Computed values

half-Heusler lithium zinc arsenide, electrons as charge carriers / HSE06 + spin-orbit coupling / thermopower at 900 K for a doping level of 1e+18 cm⁻³: -581 uV/K / thermopower at 900 K for a doping level of 1e+19 cm⁻³: -385 uV/K / thermopower at 900 K for a doping level of 1e+20 cm⁻³: -201 uV/K / thermopower at 900 K for a doping level of 1e+21 cm⁻³: -76 uV/K